DFT results

HSE06 gives Y2Hf2O7 (yttrium hafnate) (C2/m) (remark: without LO-TO splitting) a highest Γ-point phonon frequency of 862 cm^-1.

HSE06 gives Sr3Ti2PbO9 (P-3m1) (remark: without LO-TO splitting) a highest Γ-point phonon frequency of 830 cm^-1.

HISS+SOC predicts that L12 TiPt3 (Pm-3m) (remark: without LO-TO splitting) has a highest Γ-point phonon frequency of 180 cm^-1.

PET-OMAD-S (machine-learned potential) predicts that Cd4SSe2Te (Pmm2) (remark: without LO-TO splitting) has a highest Γ-point phonon frequency of 248 cm^-1.